Task: estimate the r2SCAN+D3(BJ) result for YAg8 (I4/mmm) (remark: doubtful: it includes the strain energy of another functional's geometry).
Answer: formation energy from the elements -0.04 eV per atom

Task: estimate the vdW-DF-C09 result for the (100) surface of SrCaHgP2 (Cmc21) (8.5 Å film).
Answer: ionisation energy 3.76 eV

Task: estimate the HSE06 result for neutral antisite Cu on the Al sublattice (next to 6 Al and 6 Cu) in rhombohedral NiCu₂Al₂ (#160) (35 atoms per supercell).
Answer: DOS near E_F (about ±0.4 eV) 0.314 states/eV per atom

Q: What does PBEsol give for Hf3V3Ag4 (Amm2) (remark: doubtful)?
A: The ΔE_mix vs. I4/mmm V₃Ag₂ and I4/mmm Hf₃Ag₂ is 0.454 meV per atom.

Task: estimate the r2SCAN result for Ge substituting for Ga (site 2 of 2) in InGaAl2Sb4 (Amm2) (1 in 4) (remark: doubtful).
Answer: substitution energy 1.21 eV

Task: estimate the HSE12s result for monoclinic ordered Sn₀.₅Ge₆.₅C (#8).
Answer: DOS near E_F (about ±0.4 eV) 0.068 states/eV per atom

Task: estimate the r2SCAN result for a (101̄0) slab of hexagonal MgLaCu (#189) (slab thickness = 6.6 Å).
Answer: mean nearest-neighbor separation 2.855 Å, slab thickness d between the centres of the outermost atoms 5.312 Å and closest atom–atom distance 2.648 Å

Task: estimate the PBEsol result for the neutral vanadium vacancy (site 1 of 2) in tetragonal V₃W₅ (#123) (vanadium-rich, 32 atoms/cell).
Answer: defect formation energy 4.28 eV

Q: What does PBEsol give for neutral antisite La on the Tl sublattice (next to 8 La and 2 Tl) in monoclinic La₅Tl₃ (#15) (thallium-rich, 32 atoms/cell)?
A: The defect formation energy is 1.60 eV.

Task: estimate the PBEsol result for the (11-20) surface of SrSbAsO6 (P312) (10.2 Å film).
Answer: conduction band minimum below the vacuum level 4.81 eV

Q: What does rev-vdW-DF2 give for a neutral S vacancy (next to 3 In and 1 Zn) in ZnIn2S4 (P63mc) (42-atom cell)?
A: The average displacement of first-nearest-neighbor atoms away from the defect site is -0.046 Å and the maximum change in position of a host atom is 1.401 Å.

Q: What does SCAN+rVV10 give for an Y-for-Sr substitution in orthorhombic perovskite strontium hafnate (#62) (sublattice concentration 1/8) (remark: doubtful: it includes the strain energy of another functional's geometry)?
A: The substitution energy is 1.45 eV.